Simulation summary

Crystal, Symmetry, experiment, Method, Result
Lu15ScO24, "C2, monoclinic", -, r2SCAN shifted to the HSE06 gap, refractive index at long wavelengths 1.93; electronic permittivity 3.74; refractive index at 589 nm 1.96; birefringence at long wavelengths 0.003; birefringence at 589 nm 0.003; Abbe number 48
C16H20Cl2CuN8O6, "P-1, triclinic", -, r2SCAN+rVV10, other spins edge below the valence band top 0.14 eV; other spins edge above the conduction band bottom 0.56 eV
Rb3TlO2, Pmmn, -, r2SCAN+rVV10, bulk modulus 18 GPa
Hf2Ni9Al, "P4/mmm, tetragonal", -, DFT-r2SCAN, states at Fermi level with spin-orbit coupling 0.38 per eV per atom; cohesive energy with spin-orbit coupling 5.20 eV/atom
half-Heusler lithium zinc arsenide, "F-43m, cubic", band gap 1.51 eV, GW (G₀W₀@r2SCAN), calculated band gap 1.71 eV
CaLaGa2, "P4/mmm, tetragonal", -, DFT-r2SCAN, resistivity times mean free path along worst axis 16.4 ×10⁻¹⁶ Ω m²
AgCuVO4, "I-4, tetragonal", -, r2SCAN+U, mean spins with what they induce (Cu) 1 μB
Na3Sr3TcO8, R-3m, -, DFT-HSE06, calculated least direct gap 1.78 eV; calculated band gap with spin-orbit coupling 1.73 eV
PbLa4Se3, "I4/mmm, tetragonal", -, r2SCAN+rVV10, nearest neighbours (La–Se) 3.04 Å; nearest neighbours (Pb–La) 3.12 Å
Hf3Ni2Ru, "P4/mmm, tetragonal", -, DFT-r2SCAN, states at Fermi level with spin-orbit coupling 0.60 per eV per atom; cohesive energy with spin-orbit coupling 6.09 eV/atom
SrSn3Br8, "R-3m, rhombohedral", -, r2SCAN+rVV10, field gradient Vzz (Sr) 2.42 ×10²¹ V/m²; field gradient's asymmetry (Sr) 0.00; quadrupole coupling size (Sr) 17.8 MHz; highest NQR line (Sr) 2.97 MHz; field gradient Vzz (Sn) 2.75 ×10²¹ V/m²; field gradient's asymmetry (Sn) 0.11
Y4BiSeS2, "P2/m, monoclinic", -, DFT-r2SCAN, mean Bader charge (Y) 1.71 e; mean Bader charge (Bi) -1.71 e; mean Bader charge (Se) -1.55 e; mean Bader charge (S) -1.79 e